With ωB97M-V//ωB97X-D3(BJ), we obtain for Cl⁺ fragment ion production via e⁻ + GaCl2Br → GaClBr + Cl⁺ + 2e⁻ in the gas phase (remark: not checked against measurements) a thermochemical threshold at 0 K of 17.05 eV. Calculations on the gas-phase dissociative electron attachment e⁻ + Rh(Me-amd)(CO) → Rh(CO) + Me-amd⁻ (Me-amd: N,N'-dimethylacetamidinato) with PBE0-D3(BJ)//ωB97X-D3(BJ) (remark: not checked against measurements) yield a thermochemical threshold at 0 K of 1.53 eV. Calculations on the gas-phase dissociative ionization e⁻ + GaMe(OtBu) → GaMe⁺ + OtBu + 2 e⁻ with PBE0-D3(BJ)//ωB97X-D3(BJ) (remark: not checked against measurements) yield a thermochemical threshold at 0 K of 10.06 eV. Calculations on the gas-phase ion-pair formation e⁻ + GeCp(OH) → GeCp⁺ + OH⁻ + e⁻ with r2SCAN-D4//ωB97X-D3(BJ) (remark: not checked against measurements) yield a thermochemical threshold at 0 K of 7.77 eV. With CCSD(T)//ωB97X-D3(BJ), we obtain for O⁺ fragment ion production via e⁻ + CrOF3 → CrF3 + O⁺ + 2e⁻ in the gas phase (remark: not checked against measurements; some of this molecule's thresholds have a large triples correction) a thermochemical threshold at 0 K of 17.62 eV. Calculations on dissociative electron capture by gaseous AlCl2(SH) to give AlCl(SH)⁻ and atomic chlorine with r2SCAN-D4//ωB97X-D3(BJ) (remark: not checked against measurements) yield a thermochemical threshold at 0 K of 2.97 eV. Calculations on the electron-impact fragmentation of CuHCl gas into the cation CuCl⁺ and the atomic anion H⁻ with B2GP-PLYP-D3(BJ)//ωB97X-D3(BJ) (remark: not checked against measurements) yield a thermochemical threshold at 0 K of 10.45 eV. Calculations on the gas-phase dissociative electron attachment e⁻ + CH2OH → HCHO + H⁻ (parent molecule: hydroxymethyl radical) with PBE0-D3(BJ)//ωB97X-D3(BJ) (remark: not checked against measurements) yield a thermochemical threshold at 0 K of 0.77 eV.